First-principles data

When orthorhombic LuHfNi2Ga4 intermetallic [Amm2, #38] is calculated with hybrid DFT (HSE06) (remark: doubtful: it includes the strain energy of another functional's geometry), the formation energy is -0.66 eV/atom.
We ran DFT (PBEsol) on hexagonal Ni3AuSn2 intermetallic [P6/mmm, #191] and found that its formation energy is -0.15 eV/atom.
We ran MACE-MPA-0 (machine-learned potential) on orthorhombic cesium copper germanide (Cs3CuGe4) [Pmmn, #59] and found that its formation energy is -0.20 eV/atom.
We ran rSCAN on Cs4Au2AsP [Amm2] (remark: doubtful: it includes the strain energy of another functional's geometry) and found that its formation energy is -0.55 eV/atom.
We ran hybrid DFT (HSE06) on cubic LiMgPtPb intermetallic [F-43m, #216] and found that its formation energy is -0.59 eV/atom.
We ran RPA@PBEsol on monoclinic cobalt nickel carbide (CoNiC2) [Pm, #6] (remark: doubtful: it includes the strain energy of another functional's geometry) and found that its formation energy is 0.66 eV/atom.
We ran SevenNet-0 (machine-learned potential) on monoclinic zirconium titanium vanadium sulfide (ZrTiVS6) [Cm, #8] (remark: doubtful: it includes the strain energy of another functional's geometry) and found that its formation energy is -1.17 eV/atom.
When tetragonal Zn2SiO4 [I4/mmm, #139] is calculated with TM, the formation energy is -1.73 eV/atom. In experiments on Zn2SiO4 (R-3), the formation enthalpy is -1636.7 kJ/mol (298 K).
When orthorhombic V4Pd3Pt intermetallic [Fmm2, #42] is calculated with SOGGA, the formation energy is -0.30 eV/atom.
We ran DFT (LDA) on tetragonal cesium molybdenum fluoride (Cs2MoF5) [P4/mmm, #123] (remark: doubtful: it includes the strain energy of another functional's geometry) and found that its formation energy is -2.92 eV/atom.
We ran SOGGA on TiSn3S7Te [P3m1] (remark: doubtful: it includes the strain energy of another functional's geometry) and found that its formation energy is -0.57 eV/atom.
When orthorhombic ZnHg4STe4 [Imm2, #44] is calculated with PBEsol+D3(BJ) (remark: doubtful: it includes the strain energy of another functional's geometry), the formation energy is -0.10 eV/atom.
We ran r2SCAN+rVV10 on ScHSSe [Cmc21] (remark: doubtful: it includes the strain energy of another functional's geometry) and found that its formation energy is -1.34 eV/atom.
When hexagonal magnesium yttrium tin oxide (MgY2SnO6) [P-6m2, #187] is calculated with hybrid DFT (HSE06), the formation energy is -2.88 eV/atom.
We ran BEEF-vdW on WAlS4 [Cmmm] and found that its formation energy is -0.58 eV/atom.
We ran AM05 on teepleite (Na2H4BO4Cl) (remark: doubtful: it includes the strain energy of another functional's geometry) and found that its formation energy is -1.68 eV/atom.
When hexagonal MnNi6Cd intermetallic [P-6m2, #187] is calculated with DFT (PBEsol), the formation energy is 0.06 eV/atom.
When Hf2ZrS4Te2 [P3m1] is calculated with rev-vdW-DF2, the formation energy is -1.42 eV/atom.
We ran SevenNet-l3i5+D3(BJ) (machine-learned potential) on trigonal H8TiP2F6 [P-3m1, #164] and found that its formation energy is -1.33 eV/atom.
When tetragonal copper gallium telluride (CuGa2Te4) [P-42m, #111] is calculated with rMS-RPBEl, the formation energy is -0.22 eV/atom.
We ran hybrid DFT (HSE06) on tetragonal RuIn2 intermetallic [P4/mmm, #123] and found that its formation energy is -0.20 eV/atom.
We ran DFT (LDA) on hexagonal CoNiPt2 intermetallic [P-6m2, #187] (remark: doubtful: it includes the strain energy of another functional's geometry) and found that its formation energy is 0.01 eV/atom.
When rhombohedral mercury beryllium sulfide (HgBeS2) [R3m, #160] is calculated with PET-OMAD-S (machine-learned potential), the formation energy is -0.52 eV/atom.
When hexagonal sodium copper selenide (NaCuSe) [P6_3/mmc, #194] is calculated with BEEF-vdW, the formation energy is -0.64 eV/atom.